{"compound": "orthorhombic lithium chromate", "space_group": "Cmcm", "system": "vanadium replacing Cr, 12.5% V substitution", "method": "PBEsol", "net spin magnetisation per cell [μB]": 0.997, "highest spin moment of any atom [μB]": 0.180}
{"compound": "rhombohedral BiInSe2Te", "space_group": "R3m", "system": "2D sheet, 2 monolayers", "method": "HSE06@PBE", "calculated bandgap [eV]": 1.09}
{"compound": "Ni2Ge", "space_group": "P63/mmc", "system": "(11-20) surface, 4.0 Å film", "method": "PBE", "remark": "doubtful: it includes the strain energy of another functional's geometry", "E_surf [J/m²]": 1.22}
{"compound": "tetragonal ordered Sn0.5Ge0.5O", "space_group": "P4/nmm", "system": "neutral Ge antisite on the Sn site, cell size N_atoms = 32", "method": "rev-vdW-DF2", "mean radial displacement of the defect's first coordination shell (positive outward) [Å]": -0.063, "largest displacement of a host atom [Å]": 0.063}
{"compound": "rhombohedral CuAlSSe", "space_group": "R3m", "method": "r²SCAN", "unit-cell parameter a [Å]": 3.853, "length of lattice vector c [Å]": 18.82}
{"compound": "Al2CS", "space_group": "R3m", "system": "(11-20) surface, 10.2 Å film", "method": "PBEsol", "calculated bandgap [eV]": 0.00}
{"compound": "monoclinic SnGeSi4O12", "space_group": "C2", "method": "WC", "ΔE_f [eV/atom]": -2.26}
{"compound": "Ti3VO8", "space_group": "Cmmm", "system": "Sc substituting for Ti (site 1 of 2), 1 in 6", "method": "vdW-DF-cx", "remark": "doubtful", "N(E) within ~0.4 eV of E_F [states/eV per atom]": 0.203, "electron spin polarization in an energy window around E_F [%]": 70.15}
{"compound": "Mg2Hg", "space_group": "Pnma", "method": "LDA", "N(E) within ~0.4 eV of E_F [states/eV per atom]": 0.317}
{"compound": "cubic La3Ga", "space_group": "Pm-3m", "method": "MACE-MPA-0 (machine-learned potential)", "ΔE_f [eV/atom]": -0.27}
{"compound": "SnPbSi4C2Ge4", "space_group": "Cm", "method": "PET-OMat-S (machine-learned potential)", "remark": "doubtful: the cell and its end members may not have kept one structure", "mixing enthalpy with respect to Cm SnSi2CGe2 and Cm PbSi2CGe2 [meV atom⁻¹]": 18.36}
{"compound": "trirutile-type MgBi2O6 (100) surface", "system": "9.7 Å thick film", "method": "r2SCAN0", "calculated bandgap [eV]": 2.78, "measured": "bulk MgBi2O6 (P42/mnm): optical gap 1.61 eV (diffuse reflectance)"}
{"compound": "Zr5Al2C3", "space_group": "R-3m", "system": "N substituting for C (site 1 of 2), 1 in 9", "method": "r2SCAN+rVV10", "substitution energy E_sub [eV]": -2.10}
{"compound": "monoclinic TiIrSi2", "space_group": "P21/m", "method": "PET-OMat-S (machine-learned potential)", "bulk modulus B [GPa]": 165}
{"compound": "orthorhombic barium fluoride (010) surface", "system": "8.2 Å thick film", "method": "PBE", "ionization energy [eV]": 6.86}
{"compound": "orthorhombic PbSn3O4", "space_group": "Amm2", "system": "2D sheet, 2 monolayers", "method": "PBE+D3(BJ)", "cleaving energy [J/m²]": 0.61}